Ni3Zn2Al (Cmmm) / r2SCAN / density: 7.948 g/cm³ / mean distance to the nearest neighbour: 2.480 Å / lattice constant a: 3.807 Å / lattice constant b: 11.40 Å / lattice constant c: 3.212 Å / mean distance from the Ni site to its 8 nearest neighbours: 2.490 Å
GaAl4N2P3 (I-4m2), biaxially strained by -3.6% in the (001) plane / r2SCAN / volume: 15.2 Å³/atom